First-principles data

Formula & Space group & Case & Method & Remark & Result \\
\hline
Fe$_{2}$MnNi$_{9}$ & P4/mmm & ε$_{biax}$ = +2.25% in the (001) plane, all other strains zero & MEAM (force field) & - & E(ε) − E(0) 13.48 meV atom⁻¹; mean in-plane stress σ$_{∥}$ (positive = tensile) 8.067 GPa \\
diniobium carbide & P$\bar{3}$m1 & - & MACE-MPA-0 (machine-learned potential) & without LO-TO splitting & highest Γ-point phonon frequency 550 cm^-1 \\
Ba$_{8}$H$_{2}$OP$_{4}$ & I4/mmm & - & GGA-PBEsol & - & directional harmonic mean hole mass ⟨1/m$_{h}$*⟩⁻¹ 0.346 m0 \\
strontium sulfide & Fm$\bar{3}$m & constrained to the SrSe lattice & r2SCAN+D3(BJ) & - & Poisson's ratio (Voigt–Reuss–Hill average) 0.164; polycrystalline P-wave velocity 4.640 km/s; polycrystalline shear wave velocity 2.943 km/s; Θ$_{D}$ (elastic) 308.7 K \\